First-principles data

Crystal & Symmetry & System & Theory & Remark & γ_surf [J m-2] \\
\hline
MgIn2SnAs4 & I-42m & (110) surface & r²SCAN+rVV10 & - & 0.74 \\
pyrite-type rhodium ditelluride (2 0 1) surface & - & - & r²SCAN & - & 0.56 \\
nitrogen (N) & P4_2/mnm, No. 136 & (1 0 3) facet & r²SCAN+rVV10 & - & 0.05 \\
TaMn3Ni12 (1 0 0) surface & P4/mmm, No. 123 & - & r²SCAN & - & 2.54 \\
MgTeO4 & P21/c & (001) surface & r²SCAN & - & 1.16 \\
Gd2Fe17C3 (0001) surface & R-3m, No. 166 & - & r²SCAN & - & 2.22 \\
ordered BeTe0.75Se0.25 (1 1 3) surface & P-4m2, No. 115 & - & r²SCAN+rVV10 & - & 0.71 \\
B2 TiCo (1 1 0) surface & Pm-3m, No. 221 & - & r²SCAN & - & 2.30 \\
Y6C3Te2 (0001) surface & R-3m, No. 166 & - & r²SCAN & - & 0.77 \\
NaVO2(SeO4)·H2O (1 0 0) surface & P2_1/c, No. 14 & - & r²SCAN & - & 0.23 \\
Ti2AlN MAX phase (20-21) surface & - & - & r²SCAN & - & 2.00 \\
Sc3IrZn2 (10-10) surface & P-3m1, No. 164 & - & r²SCAN & - & 1.57 \\
Sb2OSe2 (1 1 3) surface & P4/nmm, No. 129 & - & r²SCAN+rVV10 & perhaps lowered by a distortion & 0.29 \\
Pd2Ge (1 0 1) surface & I4/mmm, No. 139 & - & r²SCAN & - & 0.96 \\
LaCrTeO6 (2-1-12) surface & P-31c, No. 163 & - & r²SCAN & - & 1.17 \\
AgInGeSe4 (1 2 1) surface & I-4, No. 82 & - & r²SCAN & may be polar & 0.51 \\
Fe5B2 & C2/c & (310) surface & r²SCAN & - & 2.57 \\
Ni3In7 (2 1 1) surface & Im-3m, No. 229 & no spin & r²SCAN & - & 0.94 \\
Hf3GaO (0 0 1) surface & Cmcm, No. 63 & - & PBEsol & - & 2.12 \\
Ruddlesden-Popper Ca4Ti3O10 (1 0 0) surface & - & - & r²SCAN & - & 1.04 \\
β-magnesium molybdate (0 1 0) surface & C2/m, No. 12 & - & r²SCAN & - & 0.45 \\
Ti3P-type Ta3Si (1 0 0) surface & - & - & r²SCAN & - & 2.94 \\
Cd4OF6 (1 0 0) surface & P4_2/nmc, No. 137 & - & r²SCAN & - & 0.71 \\
MgZn2As2 (20-21) surface & P-3m1, No. 164 & - & r²SCAN+rVV10 & - & 0.71 \\